DFT results

1. C16H12BrNO2 in P-1: r2SCAN+rVV10 average C Bader charge 0.18 e, average H Bader charge 0.06 e, average O Bader charge -1.19 e, average N Bader charge -1.29 e, average Br Bader charge 0.03 e
2. monoclinic RbUO2(AsO4) in C2/c: r2SCAN average Rb Bader charge 0.90 e, average U Bader charge 3.10 e, average As Bader charge 2.88 e, average O Bader charge -1.15 e
3. monoclinic Ba2CuGa in P2_1/m: r2SCAN average Ba Bader charge 1.03 e, average Cu Bader charge -0.91 e, average Ga Bader charge -1.14 e
4. Sr3AgPtO6 in R-3c: r2SCAN average Ag Bader charge 0.67 e, average Sr Bader charge 1.60 e, average Pt Bader charge 1.59 e, average O Bader charge -1.18 e
5. hexagonal CsMgAt3 in P6_3/mmc: r2SCAN+rVV10 average Cs Bader charge 0.83 e, average Mg Bader charge 1.65 e, average At Bader charge -0.83 e
6. orthorhombic SrYAuTe3 in Pnma: r2SCAN+rVV10 average Sr Bader charge 1.50 e, average Y Bader charge 1.87 e, average Au Bader charge -0.48 e, average Te Bader charge -0.96 e
7. Heusler UAu2In: r2SCAN average U Bader charge 1.67 e, average Au Bader charge -1.01 e, average In Bader charge 0.36 e
8. orthorhombic Mn4GaC2 in Cmcm: r2SCAN average Mn Bader charge 0.82 e, average Ga Bader charge -0.46 e, average C Bader charge -1.41 e
9. monoclinic RbZnUTe3 in P2_1/m: r2SCAN+rVV10 average Rb Bader charge 0.80 e, average Zn Bader charge 0.55 e, average U Bader charge 1.69 e, average Te Bader charge -1.01 e
10. monoclinic CaYO2(O2) in Cm: r2SCAN average Ca Bader charge 1.58 e, average Y Bader charge 2.19 e, average O Bader charge -0.94 e
11. orthorhombic ScZrNiRu in Pmmm: r2SCAN average Sc Bader charge 1.52 e, average Zr Bader charge 1.45 e, average Ni Bader charge -1.25 e, average Ru Bader charge -1.72 e
12. monoclinic RhGe13Si17P in Pm: r2SCAN average Rh Bader charge -0.86 e, average Ge Bader charge -0.19 e, average Si Bader charge 0.23 e, average P Bader charge -0.65 e
13. orthorhombic La4RhSi3 in Pmm2: r2SCAN average La Bader charge 1.24 e, average Rh Bader charge -1.49 e, average Si Bader charge -1.15 e
14. tetragonal Mn2Pt9Sb in P4/mmm: r2SCAN average Mn Bader charge 1.13 e, average Pt Bader charge -0.37 e, average Sb Bader charge 1.04 e
15. orthorhombic K3PdHS2O6Cl2 in Cmc2_1: r2SCAN average K Bader charge 0.89 e, average Pd Bader charge 0.43 e, average H Bader charge 0.66 e, average S Bader charge 2.94 e, average Cl Bader charge -0.66 e, average O Bader charge -1.38 e
16. Sr3Pa2MgP6 in C2/m: r2SCAN+rVV10 average Sr Bader charge 1.43 e, average Pa Bader charge 2.03 e, average Mg Bader charge 1.67 e, average P Bader charge -1.67 e
17. cubic Ag3HfF8 in Pm-3m: r2SCAN average Ag Bader charge 1.02 e, average Hf Bader charge 2.94 e, average F Bader charge -0.75 e
18. ZnInGa6 in Pmm2: r2SCAN average Zn Bader charge 0.08 e, average In Bader charge 0.13 e, average Ga Bader charge -0.03 e
19. triclinic TaHI6 in P-1: r2SCAN+rVV10 average Ta Bader charge 1.89 e, average H Bader charge 0.10 e, average I Bader charge -0.33 e
20. hexagonal Mn3Cu4Ge2 in P-62m: r2SCAN average Mn Bader charge 0.65 e, average Cu Bader charge -0.20 e, average Ge Bader charge -0.57 e
21. orthorhombic La5Al2Sn2 in Cmce: r2SCAN average La Bader charge 1.29 e, average Al Bader charge -1.45 e, average Sn Bader charge -1.77 e
22. triclinic Li8Mn2Pd2O11 in P1: r2SCAN+U average Li Bader charge 0.90 e, average Mn Bader charge 1.91 e, average Pd Bader charge 1.12 e, average O Bader charge -1.21 e
23. hexagonal Rb2OsO3 in P6_3/m: r2SCAN+rVV10 average Rb Bader charge 0.86 e, average Os Bader charge 1.46 e, average O Bader charge -1.06 e
24. cubic neptunium dodecaboride in Fm-3m: r2SCAN average Np Bader charge 1.76 e, average B Bader charge -0.15 e
25. tetragonal SrRu2BP in I4mm: r2SCAN average Sr Bader charge 1.43 e, average Ru Bader charge -0.28 e, average B Bader charge -0.33 e, average P Bader charge -0.54 e
26. Ni2Al2Si in P-3m1: r2SCAN average Ni Bader charge -1.91 e, average Al Bader charge 1.90 e, average Si Bader charge 0.02 e
27. trigonal La2SeS2 in P-3m1: r2SCAN+rVV10 average La Bader charge 1.91 e, average Se Bader charge -1.32 e, average S Bader charge -1.25 e
28. tetragonal La4ScMg3 in P4/mmm: r2SCAN average La Bader charge 0.56 e, average Sc Bader charge -0.53 e, average Mg Bader charge -0.58 e
29. SrCaCuSi3 in Fmmm: r2SCAN average Sr Bader charge 1.37 e, average Ca Bader charge 1.41 e, average Cu Bader charge -0.54 e, average Si Bader charge -0.75 e
30. monoclinic LuAgW2O8 in C2/m: r2SCAN average Ag Bader charge 0.75 e, average Lu Bader charge 2.32 e, average W Bader charge 3.07 e, average O Bader charge -1.15 e
31. hexagonal CaLa4Si3O13 in P6_3: r2SCAN average Ca Bader charge 1.64 e, average La Bader charge 2.22 e, average Si Bader charge 3.30 e, average O Bader charge -1.57 e
32. orthorhombic SrRhPt in Imma: r2SCAN average Sr Bader charge 1.33 e, average Rh Bader charge -0.50 e, average Pt Bader charge -0.83 e